Calculated properties

In3Li5O4 (#8) | PBEsol | ΔEf: -1.29 eV/atom
zirconium(IV) selenide (#137) | PBE | ΔEf: -1.08 eV/atom
WMoS2Se2 (#187) | r2SCAN (remark: doubtful: it includes the strain energy of another functional's geometry) | ΔEf: -0.79 eV/atom
Au3AgSb (P2/m) | PET-OMat-S (machine-learned potential) | ΔEf: 0.01 eV/atom
Ge3Si3N8 (#146) | revPBE+D3(BJ) (remark: doubtful: it includes the strain energy of another functional's geometry) | ΔEf: -0.57 eV/atom
CdZnO2 (Cmmm) | r2SCAN | ΔEf: -1.38 eV/atom
RuIrGeSi (#4) | r2SCAN | ΔEf: -0.38 eV/atom
AISe (#156) | MACE-MPA-0 (machine-learned potential) | ΔEf: -0.37 eV/atom; vs measured: AgInSe2 (I-42d): formation enthalpy = -241.8 kJ/mol
cubic BaSnO3 (Pm-3m), started as R3m | TPSS (remark: doubtful: it includes the strain energy of another functional's geometry) | ΔEf: -2.27 eV/atom
InGa2AlAs4 (#8) | revPBE (remark: doubtful: it includes the strain energy of another functional's geometry) | ΔEf: -0.34 eV/atom
sodalite-type magnesium monoxide | PBE+D3(BJ) | ΔEf: -2.47 eV/atom; vs measured: MgO (Fm-3m): formation enthalpy = -601.23 kJ/mol, or -3.1157 eV/atom (298 K, combustion calorimetry)
antimony thiophosphate (#156) | PBEsol (remark: doubtful: it includes the strain energy of another functional's geometry) | ΔEf: -0.05 eV/atom
HgBiO2 (#166) | PBE+D3 (remark: doubtful: it includes the strain energy of another functional's geometry) | ΔEf: -0.68 eV/atom
Sc4HfGeSi2O14 (Cm) | MACE-MPA-0 (machine-learned potential) | ΔEf: -3.23 eV/atom
Zn4As2Se (#187) | revTPSS (remark: doubtful: it includes the strain energy of another functional's geometry) | ΔEf: -0.09 eV/atom
PtSn4 (#125) | MACE-MPA-0 (machine-learned potential) | ΔEf: -0.28 eV/atom
Ga4AlP5 (I-4m2) | PBE | ΔEf: -0.47 eV/atom
In2PAs (#31) | PET-OMAD-S (machine-learned potential) | ΔEf: -0.20 eV/atom
La2ZnNbO6 (#123) | PBE (remark: doubtful: it includes the strain energy of another functional's geometry) | ΔEf: -2.66 eV/atom
NiAgIn4 (#97) | PBE | ΔEf: -0.03 eV/atom
sodium metagermanate (#36) | LDA (remark: doubtful: it includes the strain energy of another functional's geometry) | ΔEf: -2.02 eV/atom
In2SSe2 (#156) | PBE+D4 | ΔEf: -0.55 eV/atom
Hf3GeO8 (Pm-3m) | MACE-MPA-0 (machine-learned potential) | ΔEf: -3.00 eV/atom
In2AlGaN3As (Amm2) | LDA | ΔEf: -0.29 eV/atom